{"formula": "AuInP₂", "sg": "C2/m", "xc": "r2SCAN", "unscreened plasma energy of free electrons [eV]": 4.94, "least unscreened plasma energy over polarisations [eV]": 4.39, "lowest plasmon [eV]": 14.70, "sunlight absorbed by an opaque piece [%]": 45, "daylight through a 10 nm film [%]": 26, "width of hyperbolic range [eV]": 0.00}
{"formula": "CuP₃O₉", "sg": "Cc", "xc": "r2SCAN", "calculated least direct gap [eV]": 1.26}